Computed values

crystal; space group; case; theory; density of states N(E) averaged over approximately EF ± 0.4 eV [states/eV per atom]
CCoLa₂Pd; P4/mmm; cadmium-for-palladium substitution (Cd_Pd), 1 out of 6; r2SCAN+rVV10; 0.515
Ba₃Bi₄Li₄; C2/m; neutral barium interstitial (Baᵢ), 33-atom simulation cell; r2SCAN; 0.091